DFT results

Within DFT-r2SCAN, Mn-for-Si substitution at the B20 CoSi(001)//O-terminated α-quartz SiO₂(0001) coincidence interface (1 solute per 1.54 nm², 8:7 surface unit cell match, twist angle 0°, SiO₂ strain 2.9% and 1.8%) (remark: not checked against measurements; an idealized interface, with no sites tried inside the SiO2; the partner has distorted; r2SCAN probably overstates its magnetism; the host has moments that may be an artifact; the interface was relaxed in a higher electronic state; the fracture surfaces are metastable; the conductor would break within itself first; the bare oxygen-rich face may have a lower form) is found to have a free-surface segregation energy from a substitutional site in bulk CoSi (negative if bound) (solute on the CoSi fracture surface) of -0.97 eV.

Within DFT-r2SCAN, Si substituting for Co at the coincidence interface of B20 CoSi(001) with Ru(0001) (area per antisite 0.96 nm², commensurate at 5:15 surface cells, twist angle of 11.6°, in-plane strains of 2.5% and -1.4% in Ru) (remark: not checked against measurements; an idealized interface, with no sites tried inside the Ru; r2SCAN probably overstates its magnetism; the host has moments that may be an artifact; the interface was relaxed in a higher electronic state; the conductor would break within itself first) is found to have a free-surface segregation energy from a substitutional site in bulk CoSi (negative if bound) (antisite atom on the Ru fracture surface) of -2.93 eV.